Computed values

Q: What does HSE06 give for Ti on Hf's site next to a vacancy of O in monoclinic HfO2 in P21/c (charge -2, spin 1, on the O site with 4 Hf at a mean 2.20 Å, about C1 symmetry, nucleus: O with 2 Hf at 1.98 to 2.04 Å and 1 Ti at 2.17 Å, 2.17 Å from the atom with the most spin) (remark: the sign means little, as η is near 1)?
A: The quadrupole coupling eQVzz/h of ¹⁷O is 0.62 MHz and the field-gradient asymmetry η is 0.97.